Calculated properties

Pm-3m TmAu(110) deposited on Ia-3 Gd2O3(110) by r2SCAN+rVV10 -> shortest distance across 2.11 Å, interface dipole 2.20 eV
P4/mbm Hf3Si2(100) on Fdd2 Ag2O3(010) by r2SCAN+rVV10 -> shortest distance across 1.63 Å, interface dipole -1.95 eV